## AlN, O-Li pair (O_N–Li_Al), charge +1, spin 1, about Cs symmetry, nucleus: N with 3 Al at 1.89 to 1.92 Å and 1 Li at 2.17 Å, with the most spin, mean of 2 alike
HSE06 hybrid DFT results
¹⁴N principal hyperfine coupling constant (smallest in magnitude): -7.36 MHz
principal component of A(¹⁴N) with the second-largest magnitude: -7.68 MHz
principal ¹⁴N hyperfine coupling constant of largest magnitude: 44.1 MHz
core-polarization contribution to the ¹⁴N isotropic hyperfine coupling constant: -17.0 MHz

## monoclinic ZrO2, N-Ga pair (N_O–Ga_Zr), charge -1, spin 1/2, on the O site with 3 Zr at a mean 2.09 Å, about C1 symmetry, nucleus: N with 1 Ga at 1.98 Å and 2 Zr at 2.20 to 2.21 Å, part of the defect and with the most spin
HSE06 hybrid DFT results
remark: this charge is never the stable one
¹⁴N principal hyperfine coupling constant (smallest in magnitude): -15.8 MHz
principal component of A(¹⁴N) with the second-largest magnitude: -16.1 MHz
principal ¹⁴N hyperfine coupling constant of largest magnitude: 98.1 MHz
core-polarization contribution to the ¹⁴N isotropic hyperfine coupling constant: -38.9 MHz

## ordered Hf0.5Zr0.5O2 (Pc), Ta-N pair (Ta_Hf–N_O), polar orthorhombic phase, Hf and Zr in alternate (001) planes, charge -1, spin 1/2, on the O site with 2 Hf and 2 Zr at a mean 2.19 Å, about C1 symmetry, nucleus: N with 1 Ta at 2.03 Å, 2 Zr at 2.09 to 2.19 Å and 1 Hf at 2.21 Å, part of the defect, 2.03 Å from the atom with the most spin
HSE06 hybrid DFT results
¹⁴N principal hyperfine coupling constant (smallest in magnitude): -0.15 MHz
principal component of A(¹⁴N) with the second-largest magnitude: -2.90 MHz
principal ¹⁴N hyperfine coupling constant of largest magnitude: -3.85 MHz
core-polarization contribution to the ¹⁴N isotropic hyperfine coupling constant: 0.10 MHz

## wurtzite GaN (P63mc), Fe on Ga's site next to interstitial Li, charge +1, spin 5/2, about Cs symmetry, nucleus: N with 3 Ga at 1.94 to 1.95 Å and 1 Fe at 1.97 Å, 1.97 Å from the atom with the most spin
HSE06 hybrid DFT results
¹⁴N principal hyperfine coupling constant (smallest in magnitude): 4.16 MHz
principal component of A(¹⁴N) with the second-largest magnitude: 4.16 MHz
principal ¹⁴N hyperfine coupling constant of largest magnitude: 7.04 MHz
core-polarization contribution to the ¹⁴N isotropic hyperfine coupling constant: -1.53 MHz

## hexagonal BN, Be-Be pair (Be_B–Be_B), at the measured lattice, charge +1, spin 3/2, about C1 symmetry, nucleus: N with 2 B at 1.42 to 1.44 Å and 1 Be at 1.57 Å, 2.75 Å from the atom with the most spin
HSE06 hybrid DFT results
¹⁴N principal hyperfine coupling constant (smallest in magnitude): -2.08 MHz
principal component of A(¹⁴N) with the second-largest magnitude: -2.15 MHz
principal ¹⁴N hyperfine coupling constant of largest magnitude: 14.9 MHz
core-polarization contribution to the ¹⁴N isotropic hyperfine coupling constant: -5.70 MHz